Relaxed structures from a DFT study of interstitial N at the prismatic ⟨a⟩ edge dislocation in Zr (P63/mmc)

They can include metastable forms and reference structures, such as a clean host or a free molecule. Learned potentials proposed many of the starting structures, and made any amorphous part.

The defect in the dipole's cell (NZr648), relaxed in PBEsol with the first 422 atoms held:
649
Lattice="42.8226 0 0 1.4974 33.2304 0 0 0 10.2462" pbc="T T T"
Zr 42.098 1.768 0.001
Zr 2.595 1.905 0.001
Zr 5.899 1.98 0.001
Zr 9.207 1.999 0
Zr 12.515 1.992 0
Zr 15.815 1.95 0.001
Zr 37.131 4.336 0.002
Zr 40.414 4.427 0.001
Zr 20.778 4.509 0.001
Zr 0.894 4.551 0.001
Zr 17.471 4.646 0.001
Zr 4.231 4.682 0.001
Zr 7.544 4.727 0
Zr 10.853 4.735 0
Zr 14.162 4.714 0.001
Zr 28.981 7.032 0.002
Zr 32.212 7.011 0.002
Zr 35.45 7.041 0.002
Zr 25.745 7.098 0.002
Zr 38.702 7.116 0.001
Zr 22.488 7.199 0.002
Zr 41.988 7.227 0.001
Zr 19.185 7.325 0.002
Zr 2.51 7.369 0
Zr 5.886 7.537 -0.001
Zr 15.815 7.493 0.002
Zr 9.193 7.571 0
Zr 12.492 7.559 0
Zr 27.467 9.833 0.002
Zr 30.615 9.784 0.002
Zr 33.768 9.786 0.002
Zr 36.917 9.84 0.002
Zr 24.33 9.92 0.002
Zr 40.05 9.937 0.001
Zr 21.213 10.041 0.002
Zr 43.151 10.082 0
Zr 18.153 10.219 0.001
Zr 3.355 10.304 0
Zr 6.324 10.525 0
Zr 15.158 10.459 0
Zr 9.267 10.57 -0.001
Zr 12.204 10.558 0.001
Zr 29.077 12.608 0.002
Zr 32.178 12.577 0.002
Zr 35.278 12.61 0.002
Zr 25.98 12.685 0.002
Zr 38.373 12.695 0.002
Zr 22.896 12.801 0.002
Zr 41.447 12.831 0.001
Zr 1.659 13.036 0
Zr 19.847 12.976 0.001
Zr 4.687 13.236 0
Zr 16.818 13.181 0.001
Zr 7.727 13.33 0
Zr 10.751 13.344 0
Zr 13.777 13.309 0.001
Zr 36.757 15.468 0.002
Zr 24.507 15.57 0.001
Zr 39.818 15.588 0.002
Zr 21.46 15.733 0.001
Zr 42.86 15.772 0.001
Zr 18.414 15.911 0.001
Zr 3.085 15.954 0
Zr 15.351 16.044 0
Zr 6.154 16.076 0
Zr 9.221 16.135 0
Zr 12.281 16.124 0
Zr 41.251 18.511 0.001
Zr 1.485 18.677 0.001
Zr 19.999 18.65 0.001
Zr 4.565 18.797 0
Zr 16.923 18.771 0
Zr 7.654 18.88 0
Zr 10.747 18.906 0
Zr 13.839 18.861 0
Zr 42.685 21.39 0.002
Zr 2.952 21.513 0.001
Zr 18.519 21.497 0
Zr 6.061 21.604 0
Zr 12.302 21.647 0
Zr 15.416 21.59 0
Zr 9.18 21.653 0
Zr 1.312 24.213 0.001
Zr 4.434 24.31 0.001
Zr 17.028 24.303 0
Zr 7.579 24.374 0
Zr 10.735 24.395 0
Zr 13.888 24.37 0
Zr 2.624 26.989 0.001
Zr 5.873 27.066 0.001
Zr 9.109 27.109 0
Zr 12.341 27.111 0
Zr 15.57 27.069 0
Zr 43.692 29.613 0.001
Zr 4.163 29.723 0.001
Zr 17.263 29.738 0
Zr 7.441 29.791 0
Zr 10.717 29.817 0
Zr 13.992 29.8 0
Zr 2.478 32.367 0.001
Zr 5.774 32.464 0.001
Zr 9.064 32.509 0
Zr 12.359 32.514 0
Zr 15.648 32.483 0.001
Zr 40.465 0.885 2.563
Zr 0.959 1.019 2.562
Zr 17.437 1.04 2.562
Zr 4.252 1.104 2.562
Zr 7.548 1.144 2.562
Zr 10.858 1.146 2.562
Zr 14.158 1.115 2.562
Zr 38.778 3.525 2.563
Zr 42.074 3.641 2.563
Zr 19.111 3.702 2.562
Zr 2.565 3.772 2.562
Zr 5.868 3.815 2.562
Zr 9.192 3.811 2.562
Zr 12.52 3.81 2.562
Zr 15.829 3.793 2.562
Zr 33.822 6.127 2.563
Zr 24.126 6.227 2.563
Zr 37.06 6.177 2.563
Zr 20.871 6.325 2.563
Zr 40.314 6.259 2.563
Zr 0.78 6.364 2.562
Zr 4.149 6.444 2.561
Zr 7.514 6.436 2.561
Zr 10.855 6.436 2.562
Zr 14.204 6.439 2.563
Zr 17.565 6.43 2.563
Zr 32.183 8.837 2.564
Zr 25.886 8.916 2.563
Zr 29.029 8.854 2.564
Zr 35.339 8.866 2.564
Zr 38.481 8.937 2.563
Zr 22.765 9.011 2.563
Zr 41.598 9.038 2.562
Zr 19.672 9.122 2.563
Zr 1.852 9.156 2.561
Zr 7.788 9.242 2.561
Zr 10.742 9.245 2.56
Zr 13.693 9.245 2.559
Zr 4.849 9.253 2.56
Zr 16.643 9.253 2.563
Zr 27.494 11.63 2.563
Zr 30.61 11.58 2.564
Zr 33.733 11.583 2.563
Zr 36.851 11.641 2.563
Zr 24.39 11.719 2.563
Zr 39.957 11.738 2.563
Zr 21.299 11.835 2.563
Zr 43.042 11.869 2.562
Zr 3.256 12.031 2.561
Zr 18.245 11.991 2.562
Zr 6.252 12.135 2.561
Zr 9.245 12.12 2.561
Zr 12.247 12.128 2.562
Zr 15.234 12.129 2.562
Zr 32.161 14.324 2.564
Zr 25.983 14.445 2.563
Zr 29.068 14.361 2.563
Zr 35.254 14.362 2.564
Zr 38.341 14.453 2.564
Zr 22.905 14.56 2.562
Zr 41.419 14.58 2.563
Zr 19.847 14.716 2.562
Zr 1.649 14.751 2.562
Zr 4.686 14.91 2.562
Zr 16.806 14.877 2.562
Zr 7.721 14.977 2.562
Zr 10.741 14.984 2.562
Zr 13.764 14.97 2.562
Zr 39.817 17.304 2.563
Zr 21.44 17.472 2.562
Zr 42.862 17.494 2.562
Zr 18.396 17.64 2.562
Zr 3.083 17.668 2.562
Zr 6.146 17.778 2.561
Zr 9.209 17.829 2.561
Zr 12.265 17.821 2.561
Zr 15.333 17.754 2.562
Zr 41.238 20.234 2.563
Zr 1.455 20.429 2.563
Zr 16.929 20.532 2.562
Zr 4.534 20.555 2.562
Zr 7.631 20.631 2.562
Zr 13.832 20.615 2.561
Zr 10.731 20.654 2.562
Zr 42.577 23.181 2.563
Zr 2.863 23.314 2.562
Zr 6 23.404 2.562
Zr 12.303 23.443 2.561
Zr 15.45 23.387 2.561
Zr 9.15 23.45 2.561
Zr 43.78 26.027 2.563
Zr 4.234 26.131 2.562
Zr 17.187 26.119 2.561
Zr 7.483 26.199 2.562
Zr 10.718 26.221 2.562
Zr 13.95 26.192 2.561
Zr 2.528 28.824 2.562
Zr 5.808 28.908 2.562
Zr 15.611 28.906 2.561
Zr 9.079 28.956 2.562
Zr 12.346 28.957 2.561
Zr 43.67 31.486 2.562
Zr 4.143 31.59 2.562
Zr 17.265 31.596 2.562
Zr 7.425 31.656 2.562
Zr 10.708 31.683 2.562
Zr 13.991 31.662 2.562
Zr 42.098 1.768 5.124
Zr 2.595 1.905 5.124
Zr 5.899 1.98 5.124
Zr 9.207 1.999 5.123
Zr 12.515 1.992 5.123
Zr 15.815 1.95 5.124
Zr 37.131 4.336 5.125
Zr 40.414 4.427 5.124
Zr 20.778 4.509 5.124
Zr 0.894 4.551 5.124
Zr 17.471 4.646 5.124
Zr 4.231 4.682 5.124
Zr 7.544 4.728 5.123
Zr 10.853 4.735 5.123
Zr 14.162 4.714 5.124
Zr 28.981 7.032 5.125
Zr 32.212 7.011 5.125
Zr 35.45 7.041 5.125
Zr 25.745 7.098 5.125
Zr 38.702 7.116 5.125
Zr 22.489 7.199 5.125
Zr 41.988 7.227 5.124
Zr 19.185 7.325 5.125
Zr 2.51 7.369 5.123
Zr 5.886 7.537 5.122
Zr 15.815 7.493 5.125
Zr 9.193 7.571 5.123
Zr 12.492 7.559 5.123
Zr 27.467 9.833 5.125
Zr 30.615 9.784 5.125
Zr 33.768 9.786 5.125
Zr 36.917 9.84 5.125
Zr 24.33 9.92 5.125
Zr 40.05 9.937 5.124
Zr 21.213 10.041 5.125
Zr 43.151 10.082 5.123
Zr 18.153 10.219 5.124
Zr 3.355 10.304 5.123
Zr 6.324 10.525 5.123
Zr 15.158 10.459 5.123
Zr 9.267 10.57 5.123
Zr 12.204 10.558 5.124
Zr 29.077 12.608 5.125
Zr 32.178 12.577 5.125
Zr 35.278 12.609 5.125
Zr 25.98 12.685 5.125
Zr 38.373 12.694 5.125
Zr 22.896 12.801 5.125
Zr 41.447 12.831 5.124
Zr 1.659 13.036 5.123
Zr 19.847 12.975 5.125
Zr 4.687 13.236 5.123
Zr 16.818 13.181 5.124
Zr 7.727 13.33 5.123
Zr 10.75 13.344 5.123
Zr 13.776 13.309 5.124
Zr 36.757 15.468 5.125
Zr 24.507 15.57 5.124
Zr 39.818 15.588 5.125
Zr 21.46 15.733 5.124
Zr 42.86 15.772 5.124
Zr 18.414 15.911 5.124
Zr 3.085 15.954 5.123
Zr 15.351 16.044 5.124
Zr 6.154 16.076 5.123
Zr 9.221 16.135 5.123
Zr 12.281 16.124 5.123
Zr 41.251 18.511 5.124
Zr 1.485 18.677 5.124
Zr 19.999 18.65 5.124
Zr 4.565 18.797 5.123
Zr 16.923 18.771 5.124
Zr 7.654 18.88 5.123
Zr 10.747 18.906 5.123
Zr 13.839 18.861 5.123
Zr 42.685 21.39 5.125
Zr 2.952 21.513 5.124
Zr 18.519 21.497 5.123
Zr 6.061 21.604 5.123
Zr 12.302 21.647 5.123
Zr 15.416 21.59 5.123
Zr 9.18 21.653 5.123
Zr 1.312 24.213 5.125
Zr 4.434 24.31 5.124
Zr 17.028 24.303 5.123
Zr 7.579 24.374 5.123
Zr 10.735 24.395 5.123
Zr 13.888 24.37 5.123
Zr 2.624 26.989 5.124
Zr 5.873 27.066 5.124
Zr 9.109 27.109 5.123
Zr 12.341 27.111 5.123
Zr 15.57 27.069 5.123
Zr 43.693 29.613 5.124
Zr 4.163 29.723 5.124
Zr 17.263 29.738 5.123
Zr 7.441 29.791 5.123
Zr 10.717 29.817 5.123
Zr 13.992 29.8 5.123
Zr 2.478 32.367 5.124
Zr 5.774 32.464 5.124
Zr 9.064 32.509 5.124
Zr 12.359 32.514 5.123
Zr 15.648 32.483 5.124
Zr 40.465 0.885 7.686
Zr 0.959 1.019 7.685
Zr 17.437 1.04 7.685
Zr 4.252 1.104 7.685
Zr 7.547 1.144 7.685
Zr 10.857 1.146 7.685
Zr 14.158 1.115 7.685
Zr 38.778 3.526 7.686
Zr 42.074 3.641 7.686
Zr 19.111 3.702 7.685
Zr 2.565 3.772 7.686
Zr 5.868 3.815 7.685
Zr 9.192 3.811 7.685
Zr 12.52 3.81 7.685
Zr 15.829 3.793 7.685
Zr 33.822 6.127 7.686
Zr 24.126 6.227 7.686
Zr 37.06 6.177 7.686
Zr 20.871 6.325 7.686
Zr 40.314 6.259 7.686
Zr 0.78 6.364 7.685
Zr 4.149 6.444 7.684
Zr 7.513 6.436 7.684
Zr 10.855 6.436 7.685
Zr 14.203 6.439 7.686
Zr 17.565 6.43 7.686
Zr 32.183 8.837 7.687
Zr 25.886 8.916 7.686
Zr 29.029 8.854 7.687
Zr 35.339 8.866 7.687
Zr 38.481 8.937 7.686
Zr 22.765 9.011 7.686
Zr 41.598 9.038 7.685
Zr 19.672 9.122 7.686
Zr 1.852 9.156 7.684
Zr 7.788 9.242 7.684
Zr 10.742 9.245 7.683
Zr 13.693 9.245 7.682
Zr 4.849 9.253 7.683
Zr 16.643 9.253 7.686
Zr 27.495 11.63 7.686
Zr 30.61 11.58 7.687
Zr 33.733 11.583 7.687
Zr 36.851 11.641 7.686
Zr 24.39 11.719 7.686
Zr 39.957 11.738 7.686
Zr 21.299 11.835 7.686
Zr 43.042 11.869 7.685
Zr 3.256 12.031 7.684
Zr 18.245 11.991 7.685
Zr 6.252 12.135 7.684
Zr 9.245 12.12 7.684
Zr 12.247 12.129 7.685
Zr 15.234 12.129 7.685
Zr 32.161 14.324 7.687
Zr 25.983 14.445 7.686
Zr 29.068 14.36 7.687
Zr 35.254 14.362 7.687
Zr 38.341 14.453 7.687
Zr 22.905 14.56 7.686
Zr 41.419 14.58 7.686
Zr 19.847 14.716 7.685
Zr 1.649 14.751 7.685
Zr 4.686 14.91 7.685
Zr 16.806 14.877 7.685
Zr 7.721 14.977 7.685
Zr 10.741 14.984 7.685
Zr 13.764 14.969 7.685
Zr 39.817 17.304 7.686
Zr 21.44 17.472 7.685
Zr 42.862 17.494 7.685
Zr 18.396 17.64 7.685
Zr 3.083 17.668 7.685
Zr 6.146 17.778 7.684
Zr 9.209 17.829 7.684
Zr 12.265 17.821 7.684
Zr 15.333 17.754 7.685
Zr 41.238 20.234 7.686
Zr 1.455 20.429 7.686
Zr 16.929 20.532 7.684
Zr 4.534 20.555 7.685
Zr 7.631 20.631 7.685
Zr 13.832 20.615 7.684
Zr 10.731 20.654 7.685
Zr 42.577 23.181 7.686
Zr 2.863 23.314 7.685
Zr 6 23.404 7.685
Zr 12.303 23.443 7.684
Zr 15.45 23.387 7.684
Zr 9.15 23.45 7.684
Zr 43.78 26.027 7.686
Zr 4.234 26.131 7.685
Zr 17.187 26.119 7.684
Zr 7.483 26.199 7.685
Zr 10.719 26.221 7.684
Zr 13.95 26.192 7.684
Zr 2.528 28.824 7.685
Zr 5.808 28.908 7.685
Zr 15.611 28.906 7.684
Zr 9.079 28.956 7.684
Zr 12.346 28.957 7.685
Zr 43.67 31.486 7.686
Zr 4.143 31.59 7.685
Zr 17.265 31.596 7.685
Zr 7.425 31.656 7.685
Zr 10.708 31.683 7.685
Zr 13.991 31.662 7.685
Zr 32.233 1.547 0
Zr 25.673 1.62 -0.001
Zr 28.948 1.566 0
Zr 38.799 1.66 0.001
Zr 19.104 1.844 0
Zr 27.326 4.313 -0.001
Zr 30.589 4.271 0
Zr 33.858 4.281 0.001
Zr 24.057 4.397 0
Zr 30.637 15.401 0.003
Zr 33.694 15.402 0.003
Zr 27.57 15.462 0.002
Zr 29.133 18.247 0.002
Zr 32.158 18.236 0.002
Zr 26.091 18.334 0.001
Zr 35.177 18.254 0.003
Zr 38.214 18.342 0.002
Zr 23.053 18.491 0.001
Zr 30.65 21.082 0.004
Zr 36.638 21.097 0.003
Zr 24.652 21.221 0.004
Zr 39.64 21.227 0.005
Zr 21.605 21.376 0.002
Zr 29.197 23.933 -0.001
Zr 26.258 23.959 0.015
Zr 35.084 23.988 0.013
Zr 38.032 23.976 0.006
Zr 23.228 24.096 0.003
Zr 41.046 24.1 0.004
Zr 20.145 24.205 0.002
Zr 25.353 26.784 0.012
Zr 32.096 26.782 0.009
Zr 35.482 26.794 0.019
Zr 38.828 26.787 0.006
Zr 22.059 26.893 0.004
Zr 42.169 26.887 0.002
Zr 18.804 26.992 0
Zr 37.091 29.423 0.001
Zr 23.82 29.516 0
Zr 40.382 29.481 0.001
Zr 20.535 29.64 -0.001
Zr 35.405 32.093 0
Zr 38.695 32.145 0.002
Zr 41.986 32.234 0.001
Zr 22.214 32.289 0.001
Zr 18.928 32.406 0
Zr 27.289 0.745 2.558
Zr 30.585 0.721 2.559
Zr 33.878 0.729 2.561
Zr 24.01 0.812 2.558
Zr 37.167 0.784 2.562
Zr 20.722 0.93 2.56
Zr 28.944 3.429 2.563
Zr 32.221 3.418 2.56
Zr 25.673 3.483 2.559
Zr 35.497 3.451 2.562
Zr 22.4 3.577 2.561
Zr 30.589 6.118 2.563
Zr 27.359 6.154 2.563
Zr 30.621 17.101 2.563
Zr 33.683 17.098 2.564
Zr 27.551 17.171 2.563
Zr 36.752 17.173 2.564
Zr 24.486 17.296 2.563
Zr 29.121 19.904 2.564
Zr 32.148 19.879 2.564
Zr 35.172 19.908 2.565
Zr 26.079 20.024 2.563
Zr 38.212 20.023 2.564
Zr 23.052 20.227 2.563
Zr 20.008 20.408 2.562
Zr 27.724 22.743 2.566
Zr 30.679 22.655 2.577
Zr 33.614 22.657 2.563
Zr 36.557 22.732 2.566
Zr 24.742 22.988 2.566
Zr 39.536 22.975 2.567
Zr 21.694 23.167 2.564
Zr 18.584 23.295 2.562
Zr 27.114 25.718 2.587
Zr 30.462 25.662 2.59
Zr 33.776 25.66 2.595
Zr 37.079 25.707 2.577
Zr 23.75 25.888 2.571
Zr 40.457 25.893 2.567
Zr 20.445 26.014 2.563
Zr 28.777 28.517 2.553
Zr 32.103 28.503 2.56
Zr 35.408 28.511 2.563
Zr 25.469 28.572 2.558
Zr 38.719 28.562 2.564
Zr 22.159 28.707 2.562
Zr 42.052 28.706 2.563
Zr 18.88 28.819 2.562
Zr 33.74 31.234 2.553
Zr 27.128 31.268 2.55
Zr 30.43 31.257 2.565
Zr 37.05 31.261 2.562
Zr 40.35 31.347 2.563
Zr 23.834 31.373 2.56
Zr 20.54 31.498 2.561
Zr 25.667 1.63 5.12
Zr 28.947 1.556 5.121
Zr 32.238 1.555 5.122
Zr 35.518 1.587 5.123
Zr 22.394 1.719 5.121
Zr 38.8 1.66 5.124
Zr 19.103 1.844 5.123
Zr 27.323 4.314 5.123
Zr 30.591 4.27 5.124
Zr 33.859 4.282 5.124
Zr 24.056 4.399 5.123
Zr 30.637 15.402 5.124
Zr 33.694 15.403 5.125
Zr 27.571 15.463 5.125
Zr 29.135 18.249 5.123
Zr 32.156 18.24 5.122
Zr 26.092 18.334 5.126
Zr 35.175 18.256 5.126
Zr 38.213 18.343 5.125
Zr 23.054 18.491 5.125
Zr 27.658 21.085 5.123
Zr 30.647 21.105 5.129
Zr 33.648 21.105 5.123
Zr 36.636 21.098 5.127
Zr 24.653 21.219 5.127
Zr 39.64 21.226 5.127
Zr 21.605 21.375 5.125
Zr 26.248 23.969 5.138
Zr 29.187 23.974 5.095
Zr 32.139 23.987 5.114
Zr 35.092 23.994 5.14
Zr 38.034 23.972 5.132
Zr 23.227 24.089 5.126
Zr 41.046 24.099 5.128
Zr 20.146 24.204 5.125
Zr 25.376 26.797 5.129
Zr 28.759 26.787 5.125
Zr 32.109 26.796 5.139
Zr 35.461 26.799 5.133
Zr 38.824 26.788 5.128
Zr 22.059 26.894 5.124
Zr 42.169 26.887 5.126
Zr 18.804 26.991 5.124
Zr 27.105 29.429 5.118
Zr 30.426 29.431 5.111
Zr 33.772 29.423 5.12
Zr 37.091 29.423 5.126
Zr 23.823 29.515 5.123
Zr 40.381 29.48 5.124
Zr 20.536 29.64 5.123
Zr 28.766 32.113 5.118
Zr 32.106 32.085 5.12
Zr 35.406 32.093 5.12
Zr 38.696 32.146 5.123
Zr 25.497 32.176 5.117
Zr 41.987 32.233 5.125
Zr 22.213 32.289 5.122
Zr 18.927 32.406 5.124
Zr 30.583 0.727 7.681
Zr 33.878 0.728 7.681
Zr 24.009 0.812 7.68
Zr 27.286 0.751 7.68
Zr 37.168 0.784 7.685
Zr 20.72 0.93 7.683
Zr 28.944 3.429 7.681
Zr 32.223 3.418 7.686
Zr 25.671 3.484 7.685
Zr 35.497 3.451 7.686
Zr 22.4 3.577 7.684
Zr 30.589 6.119 7.686
Zr 27.359 6.155 7.686
Zr 30.621 17.095 7.687
Zr 33.684 17.095 7.687
Zr 27.551 17.169 7.687
Zr 36.752 17.172 7.686
Zr 24.486 17.297 7.686
Zr 29.123 19.896 7.683
Zr 32.145 19.869 7.681
Zr 35.173 19.906 7.686
Zr 26.078 20.027 7.686
Zr 38.213 20.023 7.688
Zr 23.053 20.228 7.687
Zr 20.009 20.408 7.685
Zr 30.677 22.62 7.689
Zr 27.732 22.742 7.675
Zr 33.612 22.657 7.678
Zr 36.556 22.731 7.689
Zr 24.747 22.99 7.69
Zr 39.536 22.973 7.691
Zr 21.695 23.167 7.687
Zr 18.585 23.295 7.685
Zr 27.1 25.721 7.699
Zr 33.773 25.667 7.709
Zr 37.072 25.709 7.695
Zr 23.752 25.89 7.684
Zr 40.453 25.891 7.689
Zr 20.447 26.014 7.686
Zr 28.836 28.498 7.69
Zr 32.03 28.495 7.692
Zr 35.403 28.511 7.683
Zr 25.463 28.574 7.682
Zr 38.717 28.559 7.686
Zr 22.159 28.706 7.683
Zr 42.051 28.706 7.686
Zr 18.88 28.819 7.684
Zr 33.747 31.244 7.679
Zr 27.118 31.278 7.676
Zr 30.422 31.266 7.659
Zr 37.051 31.264 7.685
Zr 40.348 31.347 7.686
Zr 23.829 31.377 7.683
Zr 20.541 31.498 7.684
Zr 30.457 25.703 7.756
N 30.432 27.544 8.962
Zr 35.515 1.586 10.245
Zr 22.397 1.717 10.244
Zr 27.66 21.083 10.242
Zr 33.65 21.096 10.242
Zr 32.139 23.942 10.24
Zr 28.774 26.772 10.239
Zr 27.102 29.413 10.241
Zr 30.435 29.397 10.232
Zr 33.777 29.406 10.242
Zr 28.787 32.112 10.244
Zr 32.089 32.089 10.243
Zr 25.499 32.175 10.244
